With transition-state theory on optB88-vdW//r²SCAN+rVV10, we obtain for the reaction AlEt3 → C6H14Al* + H* (by C-H scission; AlEt3 = triethylaluminium) at a full inhibitor layer of butanethiol (bound by BuSH → C4H9S* + ½ H2; 6.1 per nm²), less one molecule per cell, on bare W(110) (1.48 nm² cell, gas at 10 Pa) (remark: not checked against measurements; from a constrained structure, not a true saddle; the inhibitors move aside, over an unknown barrier; the reference layer relaxed to a lower form; the top may be a constrained point on the way into the layer; with estimated vibrations) a log10 of the reverse rate constant in s⁻¹ (250 °C) of 1.4 and a log10 of the reaction probability per collision (250 °C) of -14.3.
Calculations on the reaction Hf(NEtMe)4 → HfC12H32N4(H)* (in which the surface's O-H bond parts, with what it took from the surface in brackets; Hf(NEtMe)4 = tetrakis(ethylmethylamido)hafnium) at a full inhibitor layer of butanethiol (bound by BuSH + OH* → C4H9S* + H2O; 3.3 per nm²) on amorphous HfO2 with 6.7 OH per nm² (1.19 nm² cell, gas at 10 Pa) with transition-state theory on ωB97M-V//r²SCAN+rVV10 (remark: not checked against measurements; from a constrained structure, not a true saddle; one patch of a glass that a learned potential made; the top may be a constrained point on the way into the layer; with estimated vibrations) yield a log10 of the reverse rate constant in s⁻¹ (250 °C) of 0.6.
Calculations on the reaction MoOCl4 → MoCl4* + O* (in which further bonds part too) on fluorine-terminated TiN(111) with fluorine on every site that the next nitrogen layer would occupy (0.93 nm² cell, gas at 10 Pa) with transition-state theory on optB88-vdW//r²SCAN+rVV10 (remark: r2SCAN+rVV10 missed its lab check on sticking probabilities; a structure isn't fully relaxed; its electronic state is in doubt; other bonds change too; the path was followed in a higher electronic state; the saddle may be that of another motion) yield a log10 of the reverse rate constant in s⁻¹ (250 °C) of -3.5 and a log10 of the reaction probability per collision (250 °C) of -0.9.
Calculations on the reaction C8H18O3P* + H2 → OctPO3H2 + H* at a full inhibitor layer of octylphosphonic acid (bound by OctPO3H2 + NH2* → PC8H18O3* + NH3; 4.3 per nm²) on amorphous Si3N4 with 4.3 NH2 and 4.3 NH per nm² (1.16 nm² cell, gas at 10 Pa) with transition-state theory on optB88-vdW//r²SCAN+rVV10 (remark: r2SCAN+rVV10 missed its lab check on layers' densities and losses; its edge-sharing tetrahedra may be unusually reactive; one patch of a glass that a learned potential made; the slab has a lower form) yield a log10 of the reverse rate constant in s⁻¹ (250 °C) of -1.3, a Arrhenius activation energy of desorption of the gaseous product (250 °C) of 2.63 eV, a log10 of the rate constant of desorption of the gaseous product in s⁻¹ (250 °C) of -4.5 and a log10 of the reaction probability per collision (250 °C) of -30.1.
With transition-state theory on optB88-vdW//r²SCAN+rVV10, we obtain for the reaction MoF6 → MoF5* + F* at a full inhibitor layer of butanal (bound by butanal → C4H7O* + ½ H2; 5.9 per nm²) on clean Mo(110) (1.54 nm² cell, gas at 10 Pa) (remark: not checked against measurements; each molecule is taken to wait as the bound ion; from a constrained structure, not a true saddle; the inhibitors move aside, over an unknown barrier; the top may be a constrained point on the way into the layer; with estimated vibrations) a log10 of the reverse rate constant in s⁻¹ (400 °C) of 5.3.
With transition-state theory on rev-vdW-DF2//r²SCAN+rVV10, we obtain for the reaction MoCl5 → MoCl4* + Cl* at a full inhibitor layer of aniline (bound by aniline → C6H6N* + ½ H2; 3.9 per nm²) on clean Cu(100) (1.01 nm² cell, gas at 10 Pa) (remark: not checked against measurements; from a constrained structure, not a true saddle; the inhibitors move aside, over an unknown barrier; the top may be a constrained point on the way into the layer; with estimated vibrations) a log10 of the reverse rate constant in s⁻¹ (400 °C) of 0.2.
With transition-state theory on optB88-vdW//r²SCAN+rVV10, we obtain for the reaction C3H8ClSi* + H2O → SiMe3Cl + OH* at a full inhibitor layer of chlorotrimethylsilane (bound by SiMe3Cl → SiC3H8Cl* + ½ H2; 2.5 per nm²) on bare Ru(0001) (1.57 nm² cell, gas at 10 Pa) (remark: r2SCAN+rVV10 missed its lab check on layers' densities and losses; a barrierless path may exist; a higher saddle may lie on the way; other bonds change too; some of the layer's molecules broke further as it was packed) a log10 of the reverse rate constant in s⁻¹ (250 °C) of 2.5 and a log10 of the reaction probability per collision (250 °C) of -3.6.
Calculations on the reaction [C2H5O]* + MoCl5 → Cl* + [C2H5O]MoCl4 at a full inhibitor layer of ethanol (bound by EtOH + OH* → C2H5O* + H2O; 4.5 per nm²) on hydroxylated m-ZrO2(-111) surface (4.5 bridging OH/nm²) (1.33 nm² cell, gas at 10 Pa) with transition-state theory on optB88-vdW//r²SCAN+rVV10 (remark: not checked against measurements; from a constrained structure, not a true saddle; in the adsorbed product the ligand only bridges to the surface; the top may be a constrained point on the way into the layer; with estimated vibrations) yield a log10 of the reverse rate constant in s⁻¹ (400 °C) of 2.2.
With transition-state theory on r²SCAN+rVV10, we obtain for the reaction [C4H9S]* + MoCl5 → Cl* + [C4H9S]MoCl4 at a full inhibitor layer of butanethiol (bound by BuSH + OH* → C4H9S* + H2O; 5.7 per nm²) on native oxide of Co metal (wurtzite CoO(0001) model, 5.7 bridging OH groups per nm²) (1.40 nm² cell, gas at 10 Pa) (remark: not checked against measurements; from a constrained structure, not a true saddle; in the adsorbed product the ligand only bridges to the surface; its electronic state is in doubt; other bonds change too; the top may be a constrained point on the way into the layer; with estimated vibrations) a log10 of the reverse rate constant in s⁻¹ (400 °C) of 7.0.